Calculated properties

Within r²SCAN, an N DB with two Al back bonds and one Ga back bond near the Si₃N₄/Al₀.₂₅Ga₀.₇₅N interfaces on the polar faces (1.0 Å deep in Al₀.₂₅Ga₀.₇₅N, interface 2, N-face (0001̄) Al₀.₂₅Ga₀.₇₅N/Si₃N₄) (remark: one site in one model; shallow levels aren't counted) is found to have a thermodynamically stable charge state for E_F at the Al₀.₂₅Ga₀.₇₅N valence band maximum of 0.00 e and a favored charge state under n-type-limit conditions, E_F = E_C of Al₀.₂₅Ga₀.₇₅N of -1 e.
Al₂O₃/Al₀.₂₅Ga₀.₇₅N(0001) interface with a nearby oxygen vacancy (amorphous Al₂O₃ on Al₀.₂₅Ga₀.₇₅N(0001̄) (N face), interface no. 2, 1.7 Å from the interface into the Al₂O₃, site with 3 Al nearest neighbours) was studied in TASK (remark: one site in one model; shallow levels aren't counted; the defect moves or rebonds away from this site; a lower structure may be missing), where its thermodynamically stable charge state for E_F at the Al₀.₂₅Ga₀.₇₅N valence band maximum equals 2 e and its favored charge state under n-type-limit conditions, E_F = E_C of Al₀.₂₅Ga₀.₇₅N equals 0.00 e.
a Ga dangling bond (backed by three N) with added H near the interface of SiO2 on the polar faces of Al0.25Ga0.75N (depth 0.5 Å in Al₀.₂₅Ga₀.₇₅N from interface 1 between metal-polar (0001) Al₀.₂₅Ga₀.₇₅N and SiO₂) was studied in HISS (remark: one site in one model; shallow levels aren't counted; a lower structure may be missing; the passivant doesn't stay bonded at the defect; the defect moves or rebonds away from this site), where its thermodynamically stable charge state for E_F at the Al₀.₂₅Ga₀.₇₅N valence band maximum equals 2 e and its favored charge state under n-type-limit conditions, E_F = E_C of Al₀.₂₅Ga₀.₇₅N equals 0.00 e.